Computed values

compound & symmetry & case & method & remark & static dielectric constant & experiment \\
\hline
Si$_2$CN$_4$ & Aea2 & (001) plane strained biaxially by +1%, remaining dimensions unchanged & r2SCAN meta-GGA & - & 6.3 & - \\
ScAlF$_6$ & Fm$\bar{3}$m & - & DFT (PBEsol) & - & 6.1 & - \\
Ca$_2$ZnO$_2$ClBr & I4mm & - & GAM & - & 20.2 & - \\
Li$_2$HgI$_4$ & I$\bar{4}$2m & pressure: 0.5 GPa & DFT (PBEsol) & - & 7.1 & - \\
AgCNS & R3m & +0.5% uniaxial strain along [1-100] & r2SCAN meta-GGA & - & 6.3 & - \\
BaSrSc$_2$Se$_6$ & Cm & - & r2SCAN meta-GGA & - & 15.1 & - \\
TiO$_2$ & Pna2$_1$ & - & DFT (PBEsol) & - & 7.2 & TiO2 (rutile, P42/mnm): static permittivity 173 (single crystal, along the principal crystal axis) \\
Rb$_2$TeO$_3$ & P321 & - & r2SCAN+D3(BJ) & - & 6.5 & - \\
MgTiRhTl & F$\bar{4}$3m & - & DFT (PBEsol) & doubtful & 44.9 & - \\
La$_4$C$_4$S$_3$O & Cm & - & DFT (PBEsol) & - & 16.9 & - \\
In2Al3As4P & R3m & - & DFT (PBEsol) & doubtful & 13.3 & - \\
TlPbBr$_3$ & R3c & - & DFT (PBEsol) & - & 19.1 & - \\
K$_2$SiN$_2$ & I4/mmm & - & r2SCAN meta-GGA & doubtful & 6.4 & - \\
Ga$_4$CO$_4$ & I$\bar{4}$ & +1.5% [110] uniaxial strain, lateral dimensions fixed & r2SCAN meta-GGA & - & 7.8 & - \\
SrGeSO$_6$ & P312 & - & r2SCAN meta-GGA & - & 9.9 & - \\
LiCa$_4$B$_3$N$_6$ & Im$\bar{3}$m & - & r2SCAN meta-GGA & doubtful: two programs disagree under PBEsol & 13.5 & - \\
NaHF2 & Pnnm & - & r2SCAN+D3(BJ)-ATM & - & 4.9 & - \\
Cs$_2$Li$_4$Br$_5$Cl & I$\bar{4}$2m & sheared by +1.2% between the [100] and [001] axes & r2SCAN meta-GGA & - & 5.7 & - \\
BaSrAl$_4$O$_8$ & P1 & - & DFT (PBEsol) & - & 12.0 & - \\
Ti$_2$SiGeO$_8$ & I$\bar{4}$m2 & - & DFT (PBEsol) & - & 30.2 & - \\
LuSbO$_4$ & C2/m & - & DFT (PBEsol) & - & 10.2 & - \\
Ba2ScSbO6 & Fm-3m & - & N12 & - & 21.8 & Ba2ScSbO6 (tetragonal): static permittivity 24.3 (at 1 MHz) \\
CaZnOS & P63mc & +0.75% uniaxial strain along [11-20] & DFT (PBEsol) & - & 11.0 & - \\
Ba2InPO6 & Fm-3m & - & DFT (PBEsol) & doubtful & 20.5 & - \\